Simulation summary

the aqueous cleavage of the In-O bond of In(OH)F(H2O)-OIn(OH)2(H2O) (a cluster model of In2O3) by F⁻, 3 further explicit waters, etchant at 1 mol/L, a path on which the metal first binds the new group by ωB97M-V/SMD//B3LYP-D4 (remark: this method missed its lab check; in ωB97M-V/SMD it lies below a neighboring minimum, so is no barrier from that side; includes the metal's uptake of water; the metal may hold too few waters; forms with a further bridge, which can be much lower, were left out) => Gibbs energy of the second transition state relative to the separated reactants (In-O breaks, 25 °C) -17.4 kJ/mol
aqueous etching reaction in which HF acts with HCl to split the Si–N bond of Si(NHSiH₃)₃-NH₂ (a model cluster for Si3N4), associative route in 1 M pre-associated etchant with 3 extra explicit solvent waters by ωB97M-V/C-PCM//B3LYP-D4 (remark: this method missed its lab check; in ωB97M-V/SMD it lies below a neighboring minimum, so is no barrier from that side) => Gibbs energy of the second transition state relative to the separated reactants (H transfer, 25 °C) -58.0 kJ/mol
the aqueous cleavage of the Si-N bond of Si(NH2)2-NH in the ring Si(NH2)2NH(SiH2NH) (a cluster model of silicon nitride) by H3PO4, 3 further explicit waters, etchant at 1 mol/L, associative path by ωB97M-V/SMD//B3LYP-D4 (remark: this method missed its lab check; in ωB97M-V/SMD it lies below a neighboring minimum, so is no barrier from that side) => Gibbs energy of the second transition state relative to the separated reactants (2 H transfers, 25 °C) -34.0 kJ/mol
aqueous oxidation of the Si-Sb bond of SiH2(OH)-SbH2 (a cluster model of antimony-doped silicon) by peracetic acid, extra explicit H2O: 3, etchant: 1 mol/L, reaction type: multistep oxidation by PBE0-D3(BJ)/SMD//B3LYP-D4 (remark: this method missed its lab check; in ωB97M-V/SMD it lies below a neighboring minimum, so is no barrier from that side) => Gibbs energy of the second transition state relative to the separated reactants (H transfer, 25 °C) -226.6 kJ/mol